Computed values

| crystal | case | method | remark | result |
|---|---|---|---|---|
| Mo self-diffusion along the Σ5 (001) twist grain boundary in bcc Mo | - | RPBE | the same calculation in r2SCAN missed its lab check | energy of formation of a Mo vacancy 1.36 eV; energy of formation of a Mo self-interstitial 1.90 eV |
| Mo self-diffusion along the coincidence interface of Mo(110) with Ta-terminated WC-type TaN(0001) | lattices matched 15:14 by surface cells, in-plane rotation 0.4°, TaN lattice strained to fit by 1.4% and -0.7% | r2SCAN | this method missed its lab check; an idealized interface | energy of formation of a Mo vacancy 2.88 eV |
| Mo self-diffusion along the coincidence interface of Mo(110) with Ti-terminated TiN(111) | lattices matched 14:13 by surface cells, in-plane rotation 0.8°, TiN lattice strained to fit by 0.2% and -2.7% | r2SCAN | this method missed its lab check; an idealized interface | energy of formation of a Mo vacancy 2.86 eV; energy of formation of a Mo self-interstitial 4.85 eV |
| Mo self-diffusion along the coincidence interface of Mo(110) with Ru(0001) | matched at 15:16 surface cells, rotated by 24.7°, Ru strained by 3% and 0.9% | PBEsol | the same calculation in r2SCAN missed its lab check; an idealized interface | energy of formation of a Mo vacancy 1.98 eV |
| Mo self-diffusion along the coincidence interface of Mo(110) with Si-terminated 3C-SiC(111) | lattices matched 6:5 by surface cells, in-plane rotation 19.5°, SiC lattice strained to fit by 2.3% and 0.2% | PBEsol | the same calculation in r2SCAN missed its lab check; an idealized interface | energy of formation of a Mo vacancy 1.20 eV; energy of formation of a Mo self-interstitial 2.11 eV |